DFT results

Q: What does DFT (r2SCAN) give for the (Al<sub>Si</sub> + Al<sub>Si</sub>) complex in zircon-type HfSiO<sub>4</sub> (charge 0, C1 symmetry, atom: the defect's Al, with 4 O as neighbours)?
A: The on-site force constant (stiffest axis, with all other atoms held) is 48.4 eV/Å², the on-site force constant (middle axis, with all other atoms held) is 29.6 eV/Å² and the on-site force constant (softest axis, with all other atoms held) is 16.8 eV/Å².

Q: What does DFT (r2SCAN) give for the (N<sub>O</sub> + Al<sub>In</sub>) complex in bixbyite In<sub>2</sub>O<sub>3</sub> (space group Ia-3) (charge +2, C1 symmetry, atom: the defect's N, with 1 O, 1 Al and 1 In as neighbours)?
A: The on-site force constant (stiffest axis, with all other atoms held) is 30.1 eV/Å², the on-site force constant (middle axis, with all other atoms held) is 15.8 eV/Å² and the on-site force constant (softest axis, with all other atoms held) is 4.24 eV/Å².

Q: What does DFT (r2SCAN) give for the (F<sub>i</sub> + Al<sub>Si</sub>) complex in alpha-quartz SiO<sub>2</sub> (space group P3<sub>2</sub>21) (charge -1, C1 symmetry, atom: the defect's F, with 1 Si and 1 O as neighbours)?
A: The on-site force constant (stiffest axis, with all other atoms held) is 17.3 eV/Å², the on-site force constant (middle axis, with all other atoms held) is 7.74 eV/Å² and the on-site force constant (softest axis, with all other atoms held) is 3.57 eV/Å².

Q: What does DFT (r2SCAN) give for the (V<sub>O</sub> + Si<sub>Y</sub>) complex in C-type Y<sub>2</sub>O<sub>3</sub> (charge +3, C1 symmetry, atom: the defect's Si, with 4 O as neighbours)?
A: The on-site force constant (stiffest axis, with all other atoms held) is 38.8 eV/Å², the on-site force constant (middle axis, with all other atoms held) is 37.4 eV/Å² and the on-site force constant (softest axis, with all other atoms held) is 31.5 eV/Å².

Task: estimate the DFT (r2SCAN) result for F on S's site next to O on S's site in 2H-MoS2 (space group P63/mmc) (2H polytype, at the measured lattice, charge -1, Cs symmetry, atom: the defect's O, with 3 Mo as neighbours).
Answer: on-site force constant (stiffest axis, with all other atoms held) 13.9 eV/Å², on-site force constant (middle axis, with all other atoms held) 13.6 eV/Å² and on-site force constant (softest axis, with all other atoms held) 13.1 eV/Å²

Task: estimate the DFT (r2SCAN) result for the (Be<sub>i</sub> + Mg<sub>Ga</sub>) complex in wurtzite GaN (charge +1, Cs symmetry, atom: the defect's Be, with 3 N, 4 Ga and 1 Mg as neighbours).
Answer: on-site force constant (stiffest axis, with all other atoms held) 19.1 eV/Å², on-site force constant (middle axis, with all other atoms held) 16.5 eV/Å² and on-site force constant (softest axis, with all other atoms held) 8.33 eV/Å²

Q: What does DFT (r2SCAN) give for the (Zr<sub>Sc</sub> + N<sub>O</sub>) complex in C-type Sc<sub>2</sub>O<sub>3</sub> (charge 0, C1 symmetry, atom: the defect's N, with 1 Zr and 3 Sc as neighbours)?
A: The on-site force constant (stiffest axis, with all other atoms held) is 23.7 eV/Å², the on-site force constant (middle axis, with all other atoms held) is 15.3 eV/Å² and the on-site force constant (softest axis, with all other atoms held) is 12.3 eV/Å².

Q: What does DFT (r2SCAN) give for the (Y<sub>Al</sub> + O<sub>N</sub>) complex in 2H-AlN (charge -1, C1 but nearly Cs symmetry, atom: the defect's O, with 3 Al and 1 Y as neighbours)?
A: The on-site force constant (stiffest axis, with all other atoms held) is 33.3 eV/Å², the on-site force constant (middle axis, with all other atoms held) is 18.0 eV/Å² and the on-site force constant (softest axis, with all other atoms held) is 13.2 eV/Å².

Q: What does DFT (r2SCAN) give for As on Ge's site next to B on Ge's site in diamond-cubic Ge (space group Fd-3m) (at the measured lattice, charge 0, C3v symmetry, atom: the defect's B, with 3 Ge and 1 As as neighbours)?
A: The on-site force constant (stiffest axis, with all other atoms held) is 11.0 eV/Å², the on-site force constant (middle axis, with all other atoms held) is 11.0 eV/Å² and the on-site force constant (softest axis, with all other atoms held) is 8.32 eV/Å².

Q: What does DFT (r2SCAN) give for B on C's site next to B on Si's site in 3C-SiC (space group F-43m) (3C polytype, charge +1, C3v symmetry, atom: the defect's B nearest to C, with 3 C as neighbours) (remark: a nearby empty level may soften the modes too much; may depend on the cell's size and k-points)?
A: The on-site force constant (stiffest axis, with all other atoms held) is 21.3 eV/Å², the on-site force constant (middle axis, with all other atoms held) is 20.6 eV/Å² and the on-site force constant (softest axis, with all other atoms held) is 13.6 eV/Å².

Task: estimate the DFT (r2SCAN) result for Be on C's site next to interstitial H in C (space group Fd-3m) (charge 0, Cs symmetry, atom: the defect's Be, with 1 H and 4 C as neighbours) (remark: may depend on the cell's size and k-points).
Answer: on-site force constant (stiffest axis, with all other atoms held) 39.3 eV/Å², on-site force constant (middle axis, with all other atoms held) 30.6 eV/Å² and on-site force constant (softest axis, with all other atoms held) 9.22 eV/Å²

Task: estimate the DFT (r2SCAN) result for the (H<sub>i</sub> + O<sub>N</sub>) complex in hexagonal BN (at the measured lattice, charge 0, Cs symmetry, atom: the defect's H, with 1 B as neighbours).
Answer: on-site force constant (stiffest axis, with all other atoms held) 24.4 eV/Å², on-site force constant (middle axis, with all other atoms held) 4.69 eV/Å², on-site force constant (softest axis, with all other atoms held) 4.00 eV/Å² and harmonic zero-point energy with H less that with D 83 meV

Q: What does DFT (r2SCAN) give for the (V<sub>O</sub> + Si<sub>Al</sub>) complex in theta-Al<sub>2</sub>O<sub>3</sub> (charge +1, at a 3-fold site of O, C1 symmetry, atom: the defect's Si, with 3 O as neighbours)?
A: The on-site force constant (stiffest axis, with all other atoms held) is 33.1 eV/Å², the on-site force constant (middle axis, with all other atoms held) is 29.3 eV/Å² and the on-site force constant (softest axis, with all other atoms held) is 21.5 eV/Å².

Q: What does DFT (r2SCAN) give for Si on Hf's site next to W on Hf's site in monoclinic HfO2 (space group P21/c) (charge 0, C1 symmetry, atom: the defect's Si, with 4 O as neighbours)?
A: The on-site force constant (stiffest axis, with all other atoms held) is 39.6 eV/Å², the on-site force constant (middle axis, with all other atoms held) is 36.5 eV/Å² and the on-site force constant (softest axis, with all other atoms held) is 25.7 eV/Å².

Q: What does DFT (r2SCAN) give for the (N<sub>O</sub> + F<sub>O</sub>) complex in rutile GeO<sub>2</sub> (space group P4<sub>2</sub>/mnm) (charge 0, C2v symmetry, atom: the defect's F, with 3 Ge as neighbours)?
A: The on-site force constant (stiffest axis, with all other atoms held) is 14.5 eV/Å², the on-site force constant (middle axis, with all other atoms held) is 7.06 eV/Å² and the on-site force constant (softest axis, with all other atoms held) is 4.70 eV/Å².